- triclinic SeAt (space group P-1): r2SCAN r2SCAN band gap before spin-orbit correction 0.99 eV